DFT results

At the HSE06 + one-dimensional multiphonon theory level, Cu on Ge's site in diamond-cubic Ge in Fd-3m (net spin 2 μB at charge -1 and 1 μB at charge -2) (remark: the spin is unsure; from an extrapolated curve; other routes probably dominate; such values missed their lab check badly, and real capture can be far faster) shows a direct multiphonon capture cross-section at 300 K (electron capture at charge -1) of 1.3e-21 cm², a direct multiphonon capture cross-section at 450 K (electron capture at charge -1) of 3.1e-20 cm², a direct multiphonon capture coefficient at 300 K (electron capture at charge -1) of 3.3e-14 cm³/s and an activation energy of the capture cross-section near 300 K (electron capture at charge -1) of 0.23 eV.
At the LDA level, wurtzite AlN containing 16.7 at.% scandium relative to total cations ((0001) film at -3% biaxial strain, one quasi-random Al40Sc8N48 cell, single domain) (remark: not checked against measurements) shows a piezoelectric constant e33 of 1.33 C/m², a piezoelectric constant e31 of -0.82 C/m², a piezoelectric constant e15 of -0.55 C/m² and a piezoelectric constant e31,f of a clamped film of -1.34 C/m².
According to rev-vdW-DF2, IrHF5 on Ir(111) (remark: some starts fell apart, so it may be short-lived) has a net Bader charge on the adsorbate of -0.93 e, a work function change on adsorption (one adsorbate per 1.03 nm²) of 1.59 eV and a highest harmonic wavenumber of the adsorbate of 1620 cm-1.
At the r2SCAN+rVV10//rev-vdW-DF2 level, CO2 on Mo(110) (remark: the same calculation in rev-vdW-DF2 missed its lab check on binding energies) shows a harmonic free energy of adsorption at 10 Pa (200 °C) of -0.59 eV, a harmonic free energy of adsorption at 10 Pa (300 °C) of -0.34 eV and a harmonic free energy of adsorption at 10 Pa (400 °C) of -0.09 eV.
According to transition-state theory on r2SCAN+rVV10, the reaction C6H17N2Si* + H2O → SiMe2(NMe2)2 + OH* at a full inhibitor layer of bis(dimethylamino)dimethylsilane (bound by SiMe2(NMe2)2 → SiC6H17N2* + ½ H2; 0.7 per nm²) on clean cobalt (0001) surface (1.47 nm² cell, gas at 10 Pa) (remark: this method missed its lab check on layers' densities and losses) has a log10 of the rate constant of desorption of the gaseous product in s⁻¹ (250 °C) of 7.2 and a log10 of the reaction probability per collision (250 °C) of -8.5.
According to PBEsol + Boltzmann transport, thin Al2O3 layer, melted and quenched, on top of an fcc-Al(100) surface (layer of 51 atoms per nm², mean of 2 samples, 128 Å² surface cell) (remark: the same calculation in r2SCAN missed its lab check; a learned potential made the layer) has a diffuseness 1 - p of electron scattering (share of drift momentum lost, 0 if specular) of 0.731 and an added resistivity times thickness per surface of a thick film of 7.74 μΩ cm nm.
At the LAK on r2SCAN geometries level, an O atom (bonded to 2 In and 1 Zn at 1.86 to 2.10 Å) in amorphous InGaZnO4 generated with a cooling rate of 3 K/ps (defect-free, quenched sample 8) (remark: such values missed their lab check; a learned potential made the glass) shows a quadrupole coupling C_Q of ¹⁷O of 3.99 MHz.
At the r2SCAN level, an O atom (bonded to 1 Ga and 2 Zn; 2.84 Å from the defect) at an O vacancy holding two H (charge 0; as two H on metals; the missing O was bonded to 2 Ga and 1 Zn; nearest metals Ga at 1.8 Å, Zn at 2.0 Å, Zn at 2.5 Å, Zn at 2.6 Å and Zn at 3.5 Å) in gallium zinc oxide (amorphous, 1 Ga per 2 Zn) (remark: such values missed their lab check; a learned potential made the glass; includes a lasting rearrangement of the glass) shows a quadrupole coupling C_Q of ¹⁷O of 4.46 MHz and a field-gradient asymmetry η of 0.36.
At the PBEsol ΔSCF on r2SCAN geometries level, a vacancy of O in monoclinic ZrO2 in P21/c (charge 0, on the O site with 4 Zr at 2.15 to 2.27 Å, atom: Zr with 6 O at 2.05 to 2.26 Å, 2.2 Å from the defect) (remark: such values missed their lab check, which had only other elements) shows a core-level Zr 3d binding-energy shift (relative to the perfect crystal) of -0.85 eV.
According to B3LYP-D4/C-PCM, the Si–O bond-breaking reaction of water with Si(OH)F2-OSiH3 (a cluster mimicking SiO2) promoted by aqueous ethane-1,2-diamine (3 further explicit waters, etchant at 1 mol/L, associative path) (remark: this method missed its lab check) has a Gibbs energy rise at 25 °C (between the two points that set ωB97M-V's barrier) of 36.7 kJ/mol.
According to PW6B95-D3(BJ)//ωB97X-D3(BJ), the gas-phase reaction MoCl5 + SiH3NHSiH3 → Mo(N(SiH3)2)Cl4 + HCl (second reactant: a molecular model of an imide bridge; surface modeled: silicon nitride) (remark: not checked against measurements) has a reaction enthalpy at 298 K of -25.9 kJ/mol.
At the rev-vdW-DF2 level, the reaction Al(C2H5)2(Cp)* → Al(C2H5)2* + (Cp)* on Al-terminated Al3Ta(110) shows a Al-C distance in the transition state (breaking bond) of 2.99 Å, a magnitude of the transition state's imaginary frequency (rigid slab) of 48 cm-1, a net Bader charge on the adsorbate in the transition state of -0.84 e and a zero-point correction to the forward barrier of -0.01 eV.
According to scalar-relativistic r2SCAN, a pair of neutral Ni and I atoms in vacuum (lowest electronic state found, the interaction energy over the bare nuclei's repulsion) (remark: not checked against measurements) has a screening function (2.2 Å apart) of -0.000303.
According to r2SCAN ΔSCF on r2SCAN+rVV10 geometries, an N atom (bonded to 2 C and Al, and to Ru of the surface; one of 3 alike) of intact adsorbed Al(NMe2)3 on adsorbate-free Ru(0001) (coverage 0.99 per nm²) (remark: its lab check passed, but had no case like this) has a core-level N 1s binding energy (from the Fermi level, calibrated to one measured line) of 398.72 eV.
At the r2SCAN level, V_O in a-In-Ga-Zn-O (In:Ga:Zn = 2:1:3) (162-atom sample no. 5) (remark: a learned potential made the glass; not checked against measurements) shows a mean energy over all O sites, relative to the most stable form found (charge +2, each only locally relaxed) of 1.60 eV and a standard deviation of the energy over all O sites (charge +2, each only locally relaxed) of 0.63 eV.
At the PBEsol level, boron- and yttrium-codoped wurtzite AlN, with 12.5% and 12.5% of cation sites occupied, respectively (stress-free, one quasi-random Al36B6Y6N48 cell, uniform polarization reversal through the layered hexagonal structure) (remark: the same calculation in r2SCAN+rVV10 missed its lab check; real films switch at far lower fields) shows an intrinsic coercive field from the path's steepest slope (forward) of 52.8 MV/cm and an intrinsic coercive field from the path's steepest slope (backward) of 39.3 MV/cm.
At the r2SCAN on HSE06 geometries level, Zn at a substitutional site adjacent to B at a substitutional site (Zn_Si–B_Si) in elemental silicon (charge 0, spin 1/2, about Cs symmetry, nucleus: Si with 4 Si at 2.36 to 2.37 Å, 3.81 Å from the atom with the most spin, mean of 2 alike, the lower in isotropic coupling's size of 2 such) (remark: the ground state is unsure; probably depends on the cell's size; the isotropic part lacks core polarization) shows an isotropic ²⁹Si hyperfine coupling a of -7.58 MHz and an axial ²⁹Si hyperfine coupling b (A∥ = a + 2b) of -2.78 MHz.
At the LAK on r2SCAN geometries level, an O atom (bonded to 1 In and 3 Zn; 3.27 Å from the defect) at an O vacancy holding one H (charge -1; as H on metal; the missing O was bonded to 1 In and 3 Zn; nearest metals Zn at 1.5 Å, Zn at 2.0 Å, Zn at 2.1 Å, In at 2.1 Å and In at 3.5 Å) in indium zinc oxide (amorphous, 1 In per 3 Zn) (remark: such values missed their lab check; a learned potential made the glass; it may ionize in a larger cell; metals trap two of the electrons, and in HSE06 such forms are almost never as stable as charge +1) shows a quadrupole coupling C_Q of ¹⁷O of 2.87 MHz.
According to PBEsol, monoclinic (P21/c) Hf0.5Zr0.5O2 with Ca on 3.12% of the cation sites and compensating vacancies on 1.56% of the O sites (clamped to the polar phase's (111) plane at +1% biaxial strain, in its own lowest orientation, one quasi-random Zr16Hf15CaO63 cell) (remark: not checked against measurements) has an energy relative to the polar Pca21 film of 21.8 meV per formula unit.
At the transition-state theory on r2SCAN+rVV10 level, H2 adsorbed on methylated amorphous SiO2 (a model of SiOCH), with 2.8 Si-CH3 and 1.4 OH per nm², carrying the product of O-H* + Ru(C6H6)(chd) → O-Ru(C6H6)(chd·H)* (1.45 nm² cell, gas at 10 Pa) (remark: not checked against measurements; one patch of a glass that a learned potential made; the slab may have a lower form) shows a log10 of the equilibrium fractional coverage by the intact molecule, ignoring reactions (250 °C) of -7.9.
According to HSE06 on r2SCAN+rVV10 geometries, polar orthorhombic (Pca21) HfO2 with Sr on 3.12% of the cation sites and compensating vacancies on 1.56% of the O sites (clamped to the polar phase's (111) plane at 0% biaxial strain, in its own lowest orientation, one quasi-random Hf31SrO63 cell) (remark: not checked against measurements) has an energy relative to the polar Pca21 film of 0.0 meV per formula unit.
According to PBEsol, Al–Si co-doped polar o-phase HfO2 (Pca2_1) with Al on 6.25% and Si on 3.12% of cation sites, compensated by vacancies on 1.56% of O sites (stress-free, one quasi-random Hf29Al2SiO63 cell, single domain, axis 1 the long one and 3 along the polarization as counted from fluorite) (remark: not checked against measurements; uncertain, as one strain is very soft) has a piezoelectric constant d33 of -2.8 pm/V, a piezoelectric constant d31 of -4.2 pm/V, a piezoelectric constant d32 of -2.0 pm/V, a piezoelectric constant d15 of -22.0 pm/V and a piezoelectric constant d24 of 12.9 pm/V.
According to transition-state theory on r2SCAN-D4//PBE0-D3(BJ), the gas-phase reaction SeH(NHMe) → Se + MeNH2 (remark: not checked against measurements; the products need a change of spin) has a log10 of the high-pressure rate constant in s⁻¹ (200 °C) of -2.1, a log10 of the high-pressure rate constant in s⁻¹ (300 °C) of 0.6 and a log10 of the high-pressure rate constant in s⁻¹ (400 °C) of 2.4.
According to PBEsol ΔSCF on r2SCAN+rVV10 geometries, an F atom (in F5Mo; bonded to Mo; one of 2 alike) of the adsorbed product of the step MoF6 → MoF5* + F* on clean α-Al2O3(0001) slab (coverage 0.73 per nm²) (remark: not checked against measurements; the product may have lower forms; less sure, as electrons probably drifted into a level that the hole pulls down) has a core-level F 1s binding-energy shift (relative to F bonded to Mo in gaseous MoF6) of -3.46 eV.
At the scalar-relativistic r2SCAN level, a pair of neutral C and V atoms in vacuum (lowest electronic state found, classical scattering by the repulsive part of the potential, C striking V at rest, by laboratory energy) (remark: not checked against measurements) shows a nuclear stopping cross section (at 124 eV) of 70.6 eV Å², a nuclear stopping cross section (at 371 eV) of 124 eV Å², a nuclear stopping cross section (at 1236 eV) of 183 eV Å² and a nuclear stopping cross section (at 3707 eV) of 219 eV Å².
At the rev-vdW-DF2 level, CHNH2(ads) → NH2(ads) + CH(ads) on mixed-terminated (Co/Si) CoSi(100) shows a C-N distance in the transition state (breaking bond) of 2.09 Å, a magnitude of the transition state's imaginary frequency (rigid slab) of 424 cm-1, a net Bader charge on the adsorbate in the transition state of -1.41 e and a zero-point correction to the forward barrier of -0.13 eV.
According to ωB97M-V/SMD//B3LYP-D4, the aqueous cleavage of the Ga-As bond of Ga(OH)2(H2O)-AsH2 (a cluster model of GaAs) by OH⁻ (no further explicit waters, etchant at 1 mol/L, hydrolysis) (remark: this method missed its lab check; the change with temperature is unreliable; the metal has fewer neighbors than in many solids, so may react far more easily than its film; the metal may hold too few waters; with so few waters the separated reactants lie too high, so the etchant seems too reactive; ωB97M-V's barriers on metals are below measured ones) has a Gibbs energy barrier at 80 °C (largest rise from the reactants or any minimum reached first) of 88.7 kJ/mol and a log10 of the Eyring rate per bond in s⁻¹ (80 °C, 1 mol/L of etchant) of -0.3.
At the r2SCAN+rVV10//rev-vdW-DF2 level, SiClF(ads) → SiCl(ads) + F(ads) on Si-terminated tetragonal WSi2(112) (remark: the same calculation in rev-vdW-DF2 missed its lab check) shows an activation barrier from the adsorbed reactant of 0.87 eV.
According to harmonic transition-state theory on r2SCAN+rVV10//rev-vdW-DF2, the reaction CH3NCH2O* → CH3NCHO* + H* on Cu(111) (remark: the same calculation in rev-vdW-DF2 missed its lab check on barriers) has a log10 of the forward rate constant in s⁻¹ (200 °C) of 7.6, a log10 of the forward rate constant in s⁻¹ (300 °C) of 8.7, a log10 of the forward rate constant in s⁻¹ (400 °C) of 9.5 and a log10 of the backward rate constant in s⁻¹ (300 °C, per site at unit coverages) of 0.2.
According to HSE06 on r2SCAN+rVV10 geometries, a polar o-phase (Pca21) HfO2 (001) film with 6 layers of metal ions and vacuum on both sides (polar axis c, bare, faces named by its polarization as cut) (remark: not checked against measurements; the film left that phase as it relaxed, and what it became depends on the search; the k-mesh can miss a band edge) has an ionisation energy (polarization's positive face) of 8.14 eV, an ionisation energy (polarization's negative face) of 8.14 eV, an electron affinity (polarization's positive face) of 2.83 eV, an electron affinity (polarization's negative face) of 2.84 eV and a calculated band gap (counting any surface states) of 5.30 eV.
According to HSE06, V_O near the interface of HfO2/SiO2 on Si0.5Ge0.5(001) pseudomorphically strained to Si (0.1 Å into the amorphous SiO2 from interface 1, the upper (001) face of Si0.5Ge0.5 against SiO2, at a site bonded to 2 Si) (remark: one site in one model; one charge is only metastable; this method missed its lab check) has a transition level above valence band of Si0.5Ge0.5 (0/-1) of 2.74 eV, a transition level below conduction band of Si0.5Ge0.5 (0/-1) of -2.01 eV, a transition level above valence band of amorphous SiO2 (0/-1) of 7.23 eV, a transition level below conduction band of amorphous SiO2 (0/-1) of 0.25 eV, a transition level above valence band of amorphous HfO2 (0/-1) of 6.45 eV and a transition level below conduction band of amorphous HfO2 (0/-1) of -0.89 eV.
At the PBEsol + Boltzmann transport with a constant relaxation time level, B2 Nb1 Ni1 in Pnma (r2SCAN structure, axes b < a < c) (remark: the same calculation in r2SCAN missed its lab check on Hall coefficients for a constant mean free path; so anisotropic that a polycrystal's value can lie far from the mean) shows an ordinary weak-field Hall coefficient at 295 K (negative if electron-like) (field along a) of -12.4 ×10⁻¹⁰ m³/C, an ordinary weak-field Hall coefficient at 295 K (negative if electron-like) (field along b) of 3.28 ×10⁻¹⁰ m³/C, an ordinary weak-field Hall coefficient at 295 K (negative if electron-like) (field along c) of 0.678 ×10⁻¹⁰ m³/C and an ordinary weak-field Hall coefficient at 295 K (negative if electron-like) (averaged over directions) of -2.81 ×10⁻¹⁰ m³/C.